Simulation summary

amorphous InGaZnO4 of low density (5.24 g/cm³), O atom (bonded to 1 In, 1 Ga and 1 Zn at 1.82 to 2.09 Å) (the lower in coupling of 2 such), defect-free, quenched sample 5 / r²SCAN with semicore states (remark: such values missed their lab check; a learned potential made the glass) / NQCC C_Q for ¹⁷O: 4.47 MHz
low-cristobalite SiO2(101) with 4.9 F per nm², ligand transfer F* + AlCl(CH3)2 → Cl* + AlF(CH3)2, which hands Cl to a top Si atom (originally bonded to 3 O and 1 F), 1.63 nm² supercell / r²SCAN+rVV10 (remark: not checked against measurements) / energy of adsorption before the reaction step (negative if bound): -0.59 eV / ΔE (separated reactants → separated products): 0.32 eV